Computed values

| Crystal | System | Functional | Remark | Adsorption energy penalty vs. the clean surface (positive = weaker binding) [eV] |
|---|---|---|---|---|
| Zn-precovered Mo(110) (14.3 Zn per nm²) with adsorbed MoCl4 | slab cell with a surface area of 1.12 nm² | optB88-vdW//rev-vdW-DF2 | the same calculation in rev-vdW-DF2 missed its lab check on clean surfaces; an adsorbed state may be short-lived; it may split as it lands | 3.40 |
| O-precovered Ru(0001) (11.8 O per nm²) with adsorbed HI | slab cell with a surface area of 1.02 nm² | r2SCAN+rVV10//rev-vdW-DF2 | the same calculation in rev-vdW-DF2 missed its lab check on clean surfaces; an adsorbed state may be short-lived | 0.18 |
| CH3(ad) on a Rh(111) slab preloaded with 1.3 acac ligands per nm² | 1.57 nm² cell, acac: acetylacetonate | rev-vdW-DF2 | this method missed its lab check on clean surfaces; the clean surface's cell may differ in width | 0.06 |